* (11-20)-oriented rhombohedral AlBAs2 surface [R3m], 3.7 Å slab: PBE E_vac − E_CBM 4.01 eV
* tetragonal PbF4 [I4/mmm], two-dimensional structure, layer count 2: PBE+D3(BJ) E_vac − E_CBM 8.23 eV